crystal, space group, system, theory, remark, result
NbW3Mo2, No. 74, "(110)-oriented surface, 8.1 Å film", r2SCAN, -, average nearest-neighbor distance 2.610 Å; geometric slab thickness excluding atomic radii 7.003 Å; closest atom–atom distance 2.478 Å
Hf2NiSi2, No. 12, "neutral Ni vacancy, 30-atom cell", HSE06, "doubtful: the average over energy may be far from the value at the Fermi level itself, and can even change the other way", N(E) within ~0.4 eV of E_F 0.360 states/eV per atom
Pb3ZnSTe2Se, Pm, -, LDA, doubtful, effective mass of electrons 0.26 m₀
Heusler ScPd2Al, -, "(110)-oriented surface, 8.9 Å film", HSE06, doubtful: it includes the strain energy of another functional's geometry, surface formation energy 1.3 J/m²